Simulation summary

1. reaction of MoOF4 with N2H4 to form MoO(NH2NH)F3 and HF in the gas phase: PBE0-D3(BJ)//ωB97X-D3(BJ) (remark: the same calculation in ωB97M-V missed its lab check on transition metals' reaction enthalpies) reaction enthalpy at 298 K -14.6 kJ/mol
2. bare TiN(100) surface, reaction [C4H10N]* + MoO2Cl2 → Cl* + [C4H10N]MoO2Cl* at a full inhibitor layer of butylamine (bound by BuNH2 → C4H10N* + ½ H2; 5.6 per nm²), lateral cell area: 1.78 nm²: rev-vdW-DF2//r²SCAN+rVV10 (remark: not checked against measurements; from a constrained structure, not a true saddle; the top may be a constrained point on the way into the layer) transition-state energy (relative to the separated reactants) 0.04 eV
3. a-SiO2 (4.1 OH/nm²), adsorbed product of the step O-Si(nPr)Cl2* + H2O → O-Si(nPr)Cl(OH)* + HCl (earlier: Si(nPr)Cl3 binds at O-H and loses Cl as HCl), adsorbed at an areal density of 0.69/nm²: r²SCAN on r²SCAN+rVV10 geometries (remark: one small patch, and a learned potential made the glass; the surface is metastable, as it has a lower form; the product may have lower forms) shift of the vacuum level by the adsorbate (relative to the adsorbate-free surface) 0.00 eV
4. substitution of Si by As at the coincidence interface formed by the Si-terminated (111) surface of CoSi2 and the (0001) surface of Ti, 1 solute per 0.86 nm², 7:12 surface unit cell match, twist angle 10.9°, Ti strain -2.2% and -2.2%: RPBE (remark: the same calculation in r2SCAN missed its lab check; an idealized interface, with no sites tried inside the Ti; the partner has distorted; the fracture surfaces are metastable; the interface was relaxed in a higher electronic state; the conductor would break within itself first) Rice-Wang change in the work of separation per solute atom (negative if embrittling) (solute on the Ti fracture surface) -1.15 eV